First-principles data

- IrNaS$_{2}$ (P-3m1): WC harmonic mean of the directional hole effective masses 0.901 m_e
- Fe$_{3}$VZr$_{2}$ (R-3m), at 12 GPa: optB88-vdW+SOC calculated electronic band gap 0.00 eV
- KRbH2I4 (#97): DFT (r2SCAN) total (electronic + ionic) dielectric constant 9.5
- GeIn$_{2}$MgO$_{6}$ (R3): DFT (PBEsol) mean atomic volume 11.1 Å³/atom
- Ga$_{2}$GeMgN$_{4}$ (I-42m): DFT (r2SCAN) wavenumber of the lowest-lying optical phonon at the Brillouin zone centre (negative if imaginary) 208.1 1/cm, mean κ$_{lat}$ (T = 300 K) 86.42 W/(m·K), phonon thermal conductivity perpendicular to the c-axis at 300 K 86.63 W/(m·K), c-axis κ$_{lat}$ at 300 K 86.01 W/(m·K), isotopically pure lattice thermal conductivity κ$_{pure}$ at 300 K, averaged over x, y and z 94.19 W/(m·K)
- Mg2CdSc6Zn3 (Cmmm): DFT (r2SCAN) N(E) within ~0.4 eV of E$_{F}$ 0.809 states/eV per atom, highest phonon frequency at q = 0 for the cell used in the calculation 267.4 1/cm, mixing energy relative to MgSc$_{2}$Zn and CdSc$_{2}$Zn in the P4/mmm structure -2.837 meV per atom
- Ca2Au (I4/mmm): DFT (r2SCAN) (remark: doubtful) N(E) within ~0.2 eV of E$_{F}$ 0.704 states/eV per atom, mean magnitude of the group velocity on the Fermi surface 5.215 10⁵ m/s
- Cd$_{5}$Cu (Pmmm), lattice parameters set to Ag$_{5}$Cu values: DFT (PBEsol) intrinsic resistivity at 300 K 4.0 micro-ohm cm
- Cd$_{2}$Pb$_{2}$SSe$_{3}$ (R3m), lattice parameters set to Sn$_{2}$Cd$_{2}$SSe$_{3}$ values: TASK calculated minimum direct energy gap 1.704 eV
- GeO$_{2}$ (Pna2$_{1}$): DFT (r2SCAN) (remark: doubtful: two programs disagree under PBEsol) average distance from each atom to its closest neighbor 1.746 Å, unit-cell edge length b 7.108 Å, mean bond length between the Ge site and its 4 nearest neighbours 1.749 Å
- Sc2BaSnO6 (R3), on the lattice of Sc2PbSnO6: hybrid DFT (HSE06) calculated electronic band gap 4.73 eV
- Ti2S (P63/mmc): DFT (PBEsol) C33 290.4 GPa, C44 97.73 GPa, ν$_{VRH}$ 0.269, longitudinal wave speed c$_{L}$ in a polycrystal 7.183 km/s, isotropic aggregate V$_{S}$ 4.039 km/s, Debye temperature from elastic wave velocities 536.4 K